{"compound": "Zn3SbTe2", "space_group": "Cmc21", "method": "r2SCAN+rVV10", "volume [Å³ per atom]": 27.8}